Calculated properties

When SnSi<sub>5</sub> (space group P2/m, No. 10) is calculated with DFT-r2SCAN, the mean distance from the Sn site to its 4 nearest neighbours is 2.592 Å. We ran DFT-r2SCAN on GaSn<sub>3</sub>C<sub>3</sub>N (space group Pm, No. 6) and found that its mean distance from the Sn site to its 4 nearest neighbours is 2.153 Å. We ran DFT-HSE06 on SnZn3TeSe3 (space group Pm) and found that its mean distance from the Sn site to its 4 nearest neighbours is 2.904 Å. When Sn2Y2Cu2As3P (space group Cm) is calculated with DFT-r2SCAN, the mean distance from the Sn site to its 4 nearest neighbours is 2.697 Å. When SnSi<sub>2</sub> (space group C2/m, No. 12) is calculated with DFT-r2SCAN, the mean distance from the Sn site to its 4 nearest neighbours is 2.642 Å. We ran DFT-HSE06 on SnZn3Se2STe (space group Cm) and found that its mean distance from the Sn site to its 4 nearest neighbours is 2.846 Å. When ordered SnZnSe<sub>1.5</sub>Te<sub>0.5</sub> (space group Cm, No. 8) is calculated with DFT-r2SCAN, the mean distance from the Sn site to its 4 nearest neighbours is 3.027 Å. We ran DFT-r2SCAN on Sn<sub>3</sub>ZnO<sub>4</sub> (space group Pm, No. 6) (remark: doubtful: the result may have an error that comes from the set-up or the analysis) and found that its mean distance from the Sn site to its 4 nearest neighbours is 2.380 Å.